Computed values

r2SCAN on PBEsol geometries predicts that randomly placed Al atoms on W sites in W (Im-3m) (3.0 per 100 lattice sites) has a DOS at EF of 0.38 states/(eV atom).
r2SCAN-D4//ωB97X-D3(BJ) predicts that the gas-phase ion-pair formation e⁻ + Hf(NH2)2(NMe2) → Hf(NH2)(NMe2)⁺ + NH2⁻ + e⁻ (remark: not checked against measurements) has a thermodynamic threshold energy at 0 K of 9.74 eV.
r2SCAN on r2SCAN+rVV10 geometries predicts that the reaction Si-O + H2 → Si-H + H-O of one molecule with one Si-O bond in OSG network (SiCOH) of composition Si₂₂C₂₂O₃₃H₆₆ with as many CH3 groups as silicon atoms (one bond chosen as representative, 1.63 Å long, coordination 3 O + 1 C at the attacked Si and 2 Si at the leaving O, angle at that O 148°) (remark: barely checked against measurements; the glass is a bond-switching model; probably about 0.2 eV too low, to judge by coupled cluster on molecules) has a saddle-point energy (isolated molecule + pristine glass taken as zero) of 2.76 eV and an ETS − E(lowest state of the molecule beside the bond) of 2.67 eV.
r2SCAN+rVV10 predicts that an orthorhombic (Pca2_1) Hf₀.₅Zr₀.₅O₂(001) ferroelectric capacitor with Ti-terminated TiN(111) electrodes at zero bias (8 cation planes thick, ordered alloy, rock-salt TiN strained to fit the film, abrupt single-domain model, polarization counted from cubic fluorite, polarized from bottom to top, with one O vacancy between cation planes 3 and 4 from the bottom, on a site that is threefold in the bulk, one per 79 Å², neutral cell) (remark: not checked against measurements; the film became distorted at an interface) has a formation energy of a vacancy with respect to O₂ at 0 K, without correction of 6.77 eV, an electron donation from the defect to the bottom electrode (BE) atoms by Bader partitioning of 0.00 and an excess Bader electron count due to the defect, summed over the top electrode's own atoms of -0.01.
CCSD(T)//ωB97X-D3(BJ) predicts that gaseous C6H5Br (name: bromobenzene) (remark: not checked against measurements; spin-contaminated) has a vertical detachment energy of the anion of 2.25 eV.
binary-encounter-Bethe (BEB) theory on Hartree-Fock orbitals with an ωB97M-V threshold gives gaseous AlCl(OiPr) (name: chloro(isopropoxo)aluminium) (remark: not checked against measurements) a σ_ion (total, electron impact, 70 eV) of 15.0 Å², a σ_ion (total, electron impact, 100 eV) of 14.6 Å², a σ_ion (total, electron impact, 200 eV) of 11.5 Å², a σ_ion (total, electron impact, 500 eV) of 6.74 Å² and a σ_ion (total, electron impact, 1000 eV) of 4.08 Å².
DFT-HSE06 gives the V_O–V_Si center in sinoite (Si₂N₂O) (charge -3, spin 1/2, about C1 symmetry, nucleus: O with 2 Si at 1.63 Å, 4.28 Å from the atom with the most spin) an isotropic hyperfine parameter a for ¹⁷O of -3.91 MHz, an anisotropic ¹⁷O hyperfine coupling constant b (A∥ = a + 2b) of -0.73 MHz, an e²qQ/h for ¹⁷O of -5.51 MHz, an asymmetry of the EFG tensor of 0.05, a spin-up minus spin-down electron count in the atom's Voronoi cell of 0.005 electrons and a p-projected spin magnetization within the atom's PAW sphere of 0.003 electrons.
PBE0-D3(BJ)//ωB97X-D3(BJ) predicts that the gas-phase dissociative ionization e⁻ + SiMe3(OCH2CF3) → SiMe3 + OCH2CF3⁺ (rearranged) + 2 e⁻ (remark: not checked against measurements) has a thermodynamic threshold energy at 0 K of 12.80 eV.